Relaxed structures from a DFT study of the aqueous cleavage of the Nb-O bond of NbO(OH)2-ONbO(OH)2 (a cluster model of Nb2O5) by F⁻; 3 further explicit waters

They can include metastable forms and fragments. Learned potentials proposed many of the starting structures.

An intermediate (1 F, 10 H, 2 Nb and 10 O atoms, charge -1, singlet), relaxed in B3LYP-D4 in a continuum of water:
23
pbc="F F F"
O -0.178 -1.849 -1.428
Nb -0.289 -1.57 0.307
O -1.969 -0.079 0.226
O -1.819 -2.735 0.788
O 0.65 0.103 0.495
Nb 1.161 1.824 -0.298
O 1.403 3.214 -1.7
O 1.543 2.789 1.115
O -0.865 2.115 -0.461
F 2.969 1.1 -0.682
O 0.753 0.533 -2.407
O 1.153 -2.769 0.885
O -0.53 -1.106 2.712
H -2.77 -0.324 -0.26
H -2.436 -2.521 1.503
H 1.176 3.015 -2.621
H -1.649 0.833 -0.107
H 0.447 -0.379 -2.176
H -1.197 2.664 -1.184
H 1.353 -2.832 1.832
H 1.551 0.409 -2.943
H 0.188 -0.575 3.092
H -0.643 -1.859 3.312

The products' complex (1 F, 10 H, 2 Nb and 10 O atoms, charge -1, singlet), relaxed in B3LYP-D4 in a continuum of water:
23
pbc="F F F"
O -1.893 0.494 -0.894
Nb -1.063 -1.06 -1.916
O -2.225 -1.344 -3.187
O -1.441 -2.035 -0.211
O 0.303 -2.405 -2.324
Nb 1.428 0.494 1.777
O 0.914 0.123 3.625
O 3.152 0.28 1.926
O 0.947 -1.18 0.942
F 1.307 2.458 2.035
O -0.927 0.889 1.51
O 1.476 1.304 -0.302
O 0.28 0.376 -2.416
H -1.213 1.766 1.808
H -2.219 -1.762 0.298
H 0.942 0.109 -3.073
H 0.051 -1.477 0.658
H 1.01 0.92 -1.119
H -2.019 1.319 -1.387
H 1.391 2.268 -0.356
H 1.138 -2.45 -1.831
H -0.029 0.14 3.851
H -1.31 0.772 0.585

The reactants' complex (1 F, 10 H, 2 Nb and 10 O atoms, charge -1, singlet), relaxed in B3LYP-D4 in a continuum of water:
23
pbc="F F F"
O 0.613 3.045 -0.787
Nb -0.371 1.66 -0.406
O -2.102 2.598 -0.257
O -0.596 0.867 -2.223
O 0.973 0.296 0.061
Nb 1.255 -1.575 0.258
O 2.725 -2.696 -0.374
O 1.796 -1.492 2.087
O -0.324 -2.368 0.291
F 0.691 0.364 3.4
O -1.94 -0.173 0.105
O -0.398 1.813 1.784
O 0.999 -1.314 -2.068
H -2.88 2.149 0.104
H -0.347 1.416 -2.982
H 1.378 -0.781 2.68
H 2.695 -3.245 -1.172
H -1.484 -1.049 0.167
H -2.642 -0.288 -0.553
H -1.151 2.244 2.214
H 0.073 1.176 2.48
H 0.67 -2.083 -2.559
H 0.367 -0.566 -2.25

The reactants' complex (1 F, 10 H, 2 Nb and 10 O atoms, charge -1, singlet), relaxed in B3LYP-D4 in a continuum of water:
23
pbc="F F F"
O -1.319 1.702 1.095
Nb 0.028 0.383 1.722
O 0.848 1.225 3.001
O -1.173 -0.712 2.843
O 1.159 0.727 0.146
Nb 0.998 0.607 -1.758
O 2.06 1.668 -2.659
O -0.688 0.061 -2.626
O 1.842 -1.108 -1.959
F 0.809 -2.791 -0.264
O -1.175 -1.107 0.078
O -0.322 2.47 -1.263
O 1.34 -1.445 1.763
H -1.6 2.412 1.693
H -1.712 -1.381 2.393
H -1.252 0.695 -3.093
H 1.489 -1.83 -1.36
H -0.532 -1.836 -0.138
H -1.402 -0.717 -0.786
H -0.986 2.735 -1.917
H -0.814 2.295 -0.412
H 1.211 -1.999 2.549
H 1.192 -2.055 0.953
